rock-salt TiC (space group Fm-3m), (001) surface, 10.7 Å film; MEAM (force field); surface formation energy: 2.97 J/m²; vs observed: TiC (Fm-3m): mean surface energy 1.19 J/m² (face)
monoclinic ordered Hf₀.₅Zr₀.₅O₂(100) (space group P2₁, No. 4), 5.1 Å thin film; PBE; surface formation energy: 1.38 J/m²